Simulation summary

| Formula | Symmetry | Case | Theory | Remark | Result | expt. |
|---|---|---|---|---|---|---|
| TbMn2Si2 | I4/mmm | - | HSE | not the ground state | D(E) averaged from about 0.4 eV below to about 0.4 eV above E$_{F}$ 0.735 states/eV per atom; spin polarization ratio near the Fermi energy -73.22 %; largest on-site spin moment 5.929 μ_B | ordered moment 9 μB (for Tb) |
| Sr2SnSb2 | P4/mbm | - | LDA | - | D(E) averaged from about 0.4 eV below to about 0.4 eV above E$_{F}$ 0.535 states/eV per atom | - |
| orthorhombic Pd-Au-Ag compound Pd$_{5}$Au$_{2}$Ag | Pbam | V$_{\mathrm{Au}}^{0}$ center, 32 atoms per supercell | OFR2 | - | D(E) averaged from about 0.4 eV below to about 0.4 eV above E$_{F}$ 1.108 states/eV per atom | - |
| hexagonal Mg-Au compound Mg$_{5}$Au$_{3}$ | P6$_{3}$/mcm | Cd$_{\mathrm{Mg}}$ center (8-fold site), 1 out of 20 | HSE | doubtful | D(E) averaged from about 0.4 eV below to about 0.4 eV above E$_{F}$ 0.287 states/eV per atom | - |
| Ti3Ta2C4 | C2/m | - | GGA-PBEsol | - | D(E) averaged from about 0.4 eV below to about 0.4 eV above E$_{F}$ 0.328 states/eV per atom | - |
| AgCuO2 | P63/mmc | neutral Ag vacancy, 32-atom cell | r2SCAN+rVV10 | - | D(E) averaged from about 0.4 eV below to about 0.4 eV above E$_{F}$ 0.295 states/eV per atom; spin polarization ratio near the Fermi energy 71.03 %; total magnetic moment per cell 14.98 μ_B; largest on-site spin moment 0.969 μ_B | - |
| orthorhombic La-Pt-Cu compound La$_{4}$Pt$_{3}$Cu | Pmm2 | Cu$_{\mathrm{i}}^{0}$ center, 32 atoms per supercell | EV93 | - | D(E) averaged from about 0.4 eV below to about 0.4 eV above E$_{F}$ 0.777 states/eV per atom | - |
| orthorhombic Ca-Zn-Al compound Ca$_{5}$Zn$_{2}$Al | Fmmm | - | optB88-vdW | - | D(E) averaged from about 0.4 eV below to about 0.4 eV above E$_{F}$ 0.865 states/eV per atom | - |
| orthorhombic V$_{3}$GaN (vanadium gallium nitride) | Cmcm | - | SOGGA | - | D(E) averaged from about 0.4 eV below to about 0.4 eV above E$_{F}$ 0.766 states/eV per atom | - |
| Nb4AuZnC2 | P-6m2 | neutral Zn vacancy, 32-atom cell | HSE | - | D(E) averaged from about 0.4 eV below to about 0.4 eV above E$_{F}$ 0.418 states/eV per atom | - |
| CrNbCN | R3m | neutral Nb-on-Cr antisite, 28-atom cell | HSE | - | D(E) averaged from about 0.4 eV below to about 0.4 eV above E$_{F}$ 0.233 states/eV per atom; spin polarization ratio near the Fermi energy -12.23 %; total magnetic moment per cell 11.91 μ_B; largest on-site spin moment 2.382 μ_B | - |
| monoclinic Sc$_{6}$Te$_{3}$SeS$_{2}$ | C2/m | Sc$_{\mathrm{Te}}^{0}$ center (site 2 of 2), 36 atoms per supercell | r2SCAN+SOC | - | D(E) averaged from about 0.4 eV below to about 0.4 eV above E$_{F}$ 0.589 states/eV per atom | - |
| hexagonal trinickel nitride (Ni$_{3}$N) | P6$_{3}$22 | C$_{\mathrm{N}}$ center, 1 out of 6 | GGA-PBEsol | - | D(E) averaged from about 0.4 eV below to about 0.4 eV above E$_{F}$ 0.723 states/eV per atom | - |
| trigonal niobium(II) sulfide (NbS) | P-3m1 | Cd$_{\mathrm{Nb}}$ center, 1 out of 18 | HSE | - | D(E) averaged from about 0.4 eV below to about 0.4 eV above E$_{F}$ 0.448 states/eV per atom | - |
| tetragonal Ca-Mg-Sn compound CaMg$_{4}$Sn$_{3}$ | P4/mmm | - | GGA-PBEsol | - | D(E) averaged from about 0.4 eV below to about 0.4 eV above E$_{F}$ 0.275 states/eV per atom | - |
| hexagonal Sr-Pd-Au compound SrPdAu$_{4}$ | P-6m2 | Pd$_{\mathrm{Au}}^{0}$ center (8-fold site), 36 atoms per supercell | HSE | doubtful | D(E) averaged from about 0.4 eV below to about 0.4 eV above E$_{F}$ 0.194 states/eV per atom | - |